First-principles data

1. MgNi₂V₂O₈ [P2₁/c]: PBE+U magnetic moment per atom 0.3 μB per atom
2. PtMn3 [Pm-3m]: rVV10 (remark: not the ground state) magnetic moment per atom 0.5 μB per atom
3. NbMoO₅ [Amm2]: PBEsol magnetic moment per atom 0.1 μB per atom
4. CeB₃C₃ [R3m]: r2SCAN magnetic moment per atom 0.1 μB per atom
5. Ni₃Sb [Fm3̄m], on the lattice of Ni3Al: PBEsol magnetic moment per atom 0.0 μB per atom
6. Mn₆TaPtN₂ [P4/mmm], on the lattice of Mn6RuPtN2: PBE (remark: doubtful) magnetic moment per atom 1.1 μB per atom
7. chromium ditelluride, atomically thin sheet: HSE06 magnetic moment per atom 0.8 μB per atom
8. Sr₂ZrRuO₆ [I4/m], +1.2% biaxial strain in the (001) plane: r2SCAN magnetic moment per atom 0.2 μB per atom